Simulation summary

- CuNb13O33 [C2/m], F substitutional on O, 4i position, fractional coordinates 0.2, 0, 0.53: r²SCAN with HSE06 band edges (remark: further charges may be stable; By its imaginary polar vibration the perfect crystal would distort at 0 K, and these numbers are for the undistorted form) (+/0) CTL above the VBM 1.97 eV, (+/0) CTL below the CBM 0.00 eV
- BaMg2PtGa [I4mm]: r2SCAN zz component of the Pt electric-field-gradient tensor in its principal axis system -20.6 ×10²¹ V/m², (V_xx − V_yy)/V_zz at the Pt site 0.00
- PbZrS3 [Pnma]: HSE06 with spin–orbit coupling intrinsic charge-carrier density (n_i, 900 K) 1e+15 cm^-3
- Fe3RhPd2 [Cmmm]: r2SCAN universal anisotropic index 0.83
- titanium aluminium carbide 312 [P6_3/mmc]: r²SCAN with spin–orbit coupling (remark: The undoped crystal's own electrons and holes change the coefficient by 10 μV/K or more up to 10²¹ per cm³ at 300 K, up to 10²¹ at 600 K and up to 10²¹ at 900 K, and the second set's often at heavier doping and lower temperature too. Those values hang on the overlap, and on giving electrons and holes the same relaxation time. r2SCAN can close a real gap. HSE06 gives these bands no gap) undoped Seebeck coefficient at room temperature in the density-of-states scattering model 9 uV/K
- In0.4375Al0.4375Ga0.125As0.25P0.75/InP heterojunction, strained to InP (001): HSE06 with spin–orbit coupling conduction band lineup (InP measured from In0.4375Al0.4375Ga0.125As0.25P0.75) -0.456 eV
- KNd3Te8 [P2_1/c]: r²SCAN+rVV10 shifted to the HSE06 gap refractive index at 589 nm 2.56
- SrPtAuGa2 [P4/nmm], 197Au Mössbauer parameters: r2SCAN Au Mössbauer ΔE_Q 1.19 mm/s, zz component of the Au electric-field-gradient tensor in its principal axis system 11.2 ×10²¹ V/m², (V_xx − V_yy)/V_zz at the Au site 0.00
- Mg2HgS3 [Fdd2]: r2SCAN zz component of the Hg electric-field-gradient tensor in its principal axis system 1.50 ×10²¹ V/m², (V_xx − V_yy)/V_zz at the Hg site 0.44, absolute value of eQV_zz/h at the mercury nucleus 14.0 MHz, position of the highest-frequency peak in the mercury NQR spectrum 7.24 MHz
- ThIr [Cmcm]: r2SCAN zz component of the Th electric-field-gradient tensor in its principal axis system -6.01 ×10²¹ V/m², (V_xx − V_yy)/V_zz at the Th site 0.99, absolute value of eQV_zz/h at the thorium nucleus 452 MHz, position of the highest-frequency peak in the thorium NQR spectrum 120 MHz, zz component of the Ir electric-field-gradient tensor in its principal axis system -25.7 ×10²¹ V/m², (V_xx − V_yy)/V_zz at the Ir site 0.64
- Ba6TeS4 [Cmcm]: r²SCAN+rVV10 total DOS at the Fermi energy calculated with SOC 0.33 per eV per atom
- 1L-BiTeCl/1L-In2Se3-oct: r²SCAN+rVV10 with HSE06 band edges conduction band lineup (BiTeCl measured from In2Se3-oct) -0.456 eV
- SrAuSn4 [Cmcm]: r2SCAN zz component of the Au electric-field-gradient tensor in its principal axis system 3.83 ×10²¹ V/m², (V_xx − V_yy)/V_zz at the Au site 0.56
- LaIrGaN [P4/nmm]: r2SCAN absolute value of eQV_zz/h at the iridium nucleus 412 MHz, position of the highest-frequency peak in the iridium NQR spectrum 206 MHz
- scheelite-type yttrium vanadate, Si substitutional on vanadium, at the defect's most favorable μ limit: r²SCAN with HSE06 band edges (remark: further charges may be stable) formation energy E_f of the defect with charge 0 for a Fermi level at the top of the valence band 1.57 eV, formation energy E_f of the defect with charge -1 for a Fermi level at the top of the valence band 2.86 eV
- Sr2AuZn2 [C2/m], 197Au Mössbauer parameters: r2SCAN Au Mössbauer ΔE_Q 2.53 mm/s, zz component of the Au electric-field-gradient tensor in its principal axis system 23.7 ×10²¹ V/m², (V_xx − V_yy)/V_zz at the Au site 0.16
- Hf3Ir5B2 [P4/mbm], mobile electrons: r²SCAN with spin–orbit coupling (remark: The undoped crystal's own electrons and holes change the coefficient by 10 μV/K or more up to 10²¹ per cm³ at 300 K, up to 10²¹ at 600 K and up to 10²¹ at 900 K, and the second set's often at heavier doping and lower temperature too. Those values hang on the overlap, and on giving electrons and holes the same relaxation time. r2SCAN can close a real gap. HSE06 gives these bands no gap) maximum power factor per unit relaxation time (PF/τ) at 600 K 0.20 ×10¹⁰ W/(m K² s), maximum power factor per unit relaxation time (PF/τ) at 900 K 0.75 ×10¹⁰ W/(m K² s)
- Ag3Au4Ge [I4/mmm]: r2SCAN zz component of the Au electric-field-gradient tensor in its principal axis system -6.16 ×10²¹ V/m², (V_xx − V_yy)/V_zz at the Au site 0.93, absolute value of eQV_zz/h at the gold nucleus 81.4 MHz, position of the highest-frequency peak in the gold NQR spectrum 46.2 MHz
- Cu2AuIn4 [R-3m]: r2SCAN zz component of the Au electric-field-gradient tensor in its principal axis system -23.5 ×10²¹ V/m², (V_xx − V_yy)/V_zz at the Au site 0.01
- monolayer BiOBr on NiSi2(111): r²SCAN+rVV10 with HSE06 band edges (remark: this method failed a lab check: a barrier's change between two contacts, against spectra) φ_Bn -0.279 eV
- AuZn13 [C2/m], 197Au Mössbauer spectrum: r2SCAN Au Mössbauer ΔE_Q -0.37 mm/s, zz component of the Au electric-field-gradient tensor in its principal axis system -3.46 ×10²¹ V/m², (V_xx − V_yy)/V_zz at the Au site 0.30
- GdRhPt [Imma]: r2SCAN zz component of the Pt electric-field-gradient tensor in its principal axis system -23.8 ×10²¹ V/m², (V_xx − V_yy)/V_zz at the Pt site 0.12
- SrIrGa3Al [Pmma]: r2SCAN zz component of the Ir electric-field-gradient tensor in its principal axis system 4.18 ×10²¹ V/m², (V_xx − V_yy)/V_zz at the Ir site 0.27
- Cr2CoNi6 [Fmmm]: r²SCAN with spin–orbit coupling m_L(Cr) with spins along the c direction -0.007 Bohr magnetons, m_orb(Cr) for M ∥ a 0.002 Bohr magnetons
- K6MnTe4 [P6_3mc]: r²SCAN with spin–orbit coupling m_L(Mn) with spins along the c direction 0.027 Bohr magnetons, m_orb(Mn) for M ∥ a 0.026 Bohr magnetons
- Cs4AcO4 [C2/m]: r²SCAN+rVV10 shifted to the HSE06 gap refractive index at 589 nm 1.39
- interface between Tl(0001) and SnO(001): r²SCAN+rVV10 interlayer distance at the interface 3.10 angstrom
- Au2Zn8Ga [C2/m], 197Au Mössbauer parameters: r2SCAN Au Mössbauer ΔE_Q -1.07 mm/s, zz component of the Au electric-field-gradient tensor in its principal axis system -9.88 ×10²¹ V/m², (V_xx − V_yy)/V_zz at the Au site 0.39
- Bi2TeO6 [P2_1/c], C substitutional on O, Wyckoff position 4e at (0.31, 0.15, 0.01), chemical potentials fixed by the host's decomposition products: r²SCAN with HSE06 band edges formation energy E_f of the defect with charge +4 for a Fermi level at the top of the valence band -2.10 eV, formation energy E_f of the defect with charge +3 for a Fermi level at the top of the valence band 0.47 eV
- SnSb2Te4 [R-3m], electrons: r²SCAN with spin–orbit coupling (remark: The undoped crystal's own electrons and holes change the coefficient by 10 μV/K or more up to 10¹⁸ per cm³ at 300 K, up to 10¹⁹ at 600 K and up to 10²⁰ at 900 K, and the second set's often at heavier doping and lower temperature too. Those values, of which some even have their sign reversed, hang on the gap, and on giving electrons and holes the same relaxation time. r2SCAN usually makes a gap too narrow. HSE06 gives these bands a gap of 0.12 eV) thermoelectric power (TEP) at 900 K with doping of 1e+18 per cubic centimetre 74 uV/K, thermoelectric power (TEP) at 900 K with doping of 1e+19 per cubic centimetre 27 uV/K, thermoelectric power (TEP) at 900 K with doping of 1e+20 per cubic centimetre -179 uV/K, thermoelectric power (TEP) at 900 K with doping of 1e+21 per cubic centimetre -142 uV/K
- Sc2VPd9 [P4/mmm]: r²SCAN with spin–orbit coupling m_L(V) with spins along the c direction 0.007 Bohr magnetons, m_orb(V) for M ∥ a 0.014 Bohr magnetons
- KHgI3·H2O [Pna21]: r²SCAN+rVV10 absolute value of eQV_zz/h at the mercury nucleus 160 MHz, position of the highest-frequency peak in the mercury NQR spectrum 89.3 MHz